According to r²SCAN, Ag-segregated Ru(0001)/3C-SiC(111) coincidence interface, Si-terminated (lowest-energy site, one solute atom per 0.76 nm², 4:3 surface unit cell match, twist angle 30°, SiC strain 1.4% and 1.4%) (remark: an idealized interface, with no sites tried inside the SiC) has a distance between the silver solute and its closest silicon neighbor of 2.43 angstrom, a distance between the silver solute and its closest ruthenium neighbor of 2.74 angstrom, a distance between the silver solute and its closest carbon neighbor of 3.23 angstrom, a net atomic charge of the Ag solute (Bader) of -0.26 e, a Hirshfeld spin moment of the Ag solute of 0.00 μ_B and a V_Vor(Ag solute) of 15.1 Å³.